Simulation summary

formula  system  theory  remark  F 1s CLS (ref. F bonded to Cl in ClF₃ gas, heavy-neighbour distance 1.61 Å) [eV]
F-terminated m-HfO₂(1̄11) (18.3 F nm⁻²)  F atom (in a molecule with no bond to the surface; bonded to Cl; F-Cl 1.60 Å) of intact adsorbed ClF3, surface coverage 0.76 nm⁻²  PBEsol ΔSCF on r2SCAN+rVV10 geometries  not checked against measurements; the surface is metastable, as it has a lower form; partly dissociated, with a bond stretched by over 18%; a bond of the surface opens; less sure, as electrons probably drifted into a level that the hole pulls down  -0.37